α-cristobalite SiO2(101) with 4.9 ≡Si-OH per nm² (one OH per surface Si bearing it), etch step (*O)3SiF + HF(g) + NH3(g) → (*O)2SiF2 + *OH + NH3(g) (HF breaking the Si-O back bond, with NH3 as the proton's relay), cell area 1.63 nm² | HSE06-D3(BJ)//r²SCAN+rVV10 (remark: r2SCAN+rVV10 missed its lab check on barriers; a better way to the gas may need less) | overall barrier (largest rise from any state to a later one, desorption included): 1.78 eV
a-Al2O3 (7.2 F/nm²), etch step *AlF2 + *O + HF(g) + H2O(g) → *AlF2-F + *O-H + H2O(g), where F is shared with Al (HF splitting its H-F bond over AlF2 and O, with H2O as the proton's relay), site with one Al initially bonded to two F (1.65, 1.72 Å) and two O (1.79, 1.82 Å), cell area 1.11 nm² | HSE06-D3(BJ)//r²SCAN+rVV10 (remark: not checked against measurements; a better way to the gas may need less; a higher saddle may lie on the way; one patch of a glass that a learned potential made; one site of one small amorphous model; other bonds change too; the barrier may be largely the molecule's release from another site; the molecule first splits at other atoms; the saddle covers only a later part of the step; the surface is metastable, as it has a lower form) | overall barrier (largest rise from any state to a later one, desorption included): 1.56 eV
fluorinated w-ZnO(10-10) (11.9 F/nm²), ligand transfer F* + SiHCl(CH3)2 → Cl* + SiHF(CH3)2, which hands Cl to a top Zn atom (originally bonded to 4 F and 1 O), cell area 1.34 nm² | HSE06-D3(BJ)//r²SCAN+rVV10 (remark: r2SCAN+rVV10 missed its lab check on barriers; a lower path may exist; a more strongly bound state lies off this path; the surface is metastable, as it has a lower form) | overall barrier (largest rise from any state to a later one, desorption included): 0.55 eV
hydroxylated monoclinic HfO2(-111) with 2.3×10¹⁴ cm⁻² terminal and 2.3×10¹⁴ cm⁻² bridging OH groups, reaction O-H* + SiMe3(OMe) → O-SiMe3* + MeOH (first ligand exchange), surface supercell of 1.31 nm² | HSE06-D3(BJ)//r²SCAN+rVV10 (remark: r2SCAN+rVV10 missed its lab check on barriers; the barrier may be largely the molecule's release from another site; the path ends above the lowest product, and the step's own rise may be far lower; the saddle covers only part of the step) | overall barrier (largest rise from any state to a later one, desorption included): 1.26 eV